Crystal  System  Method  Remark  Core-level C 1s binding-energy shift (relative to C bonded to 3 H and Al in gaseous AlMe2Cl) [eV]
α-quartz SiO2(10-10) (vicinal silanol density 7.6 nm⁻²)  C atom (bonded to 3 H and Al; C-Al 1.95 Å) of intact adsorbed AlMe2Cl, surface coverage 0.76 nm⁻²  HSE06 ΔSCF on r2SCAN+rVV10 geometries  not checked against measurements  -1.30